Calculated properties

monoclinic BaAgBiS3 (space group P21/m, No. 11) was studied in PET-OMAD-S+D3(BJ) (machine-learned potential), where its volume equals 24 Å³/atom.

A (110) slab of Zr3Te (ca. 10 Å thick) was studied in LDA (VWN), where its calculated band gap equals 0.0 eV.

Within HSE12, a (001)-oriented monoclinic Sc2W2C3 surface (space group C2/m, No. 12) (t_film = 10.3 Å) is found to have a calculated band gap of 0.0 eV.

Within MACE-MPA-0 (machine-learned potential), Zr3Mn3Ge2Si (space group P-62m) (remark: without LO-TO splitting) is found to have a highest zone-center phonon frequency of 377 cm-1.

a (100)-oriented monoclinic Ni7In3 surface (space group C2/m, No. 12) (t_film = 13.0 Å) was studied in r2SCAN meta-GGA, where its surface energy equals 1.5 J/m2.

a (11-20)-oriented trigonal HfZrC surface (space group P3m1, No. 156) (t_film = 8.2 Å) was studied in HSE06 hybrid DFT, where its calculated band gap equals 0.0 eV.

Nb_Zr in monoclinic Ti4Zr2C5 (space group C2/m, No. 12) (1-in-6 replacement) was studied in TM (remark: doubtful: it includes the strain energy of another functional's geometry), where its substitution energy equals 0.7 eV.

Within HSE06+D3(BJ), P substituting for As in SbAsTe3 (space group Pnma) (1 in 8) is found to have a calculated widest gap near the Fermi level of 0.623 eV and a calculated gap between filled and empty levels of 0.623 eV.

a (100)-oriented tetragonal SrCuGe surface (space group I41md, No. 109) (t_film = 8.6 Å) was studied in SG4 (remark: doubtful: it includes the strain energy of another functional's geometry), where its surface energy equals 1.0 J/m2.

Within HSE06 hybrid DFT, Fe_Ru in Ruddlesden–Popper SRO327 (space group Ccce, No. 68) (1-in-8 replacement) is found to have a net spin moment of the cell of 20 μB and a largest spin moment on one atom of 4.092 μB.

A (111) slab of molybdenum(IV) oxide (ca. 8 Å thick) was studied in DFT (PBEsol) (remark: doubtful), where its work function equals 5.0 eV.

Within r2SCAN+D4, Vac_Al× in monoclinic InGaAlP3 (space group Cc, No. 9) (36-atom simulation cell) is found to have a net spin moment of the cell of 1 μB and a largest spin moment on one atom of 0.387 μB.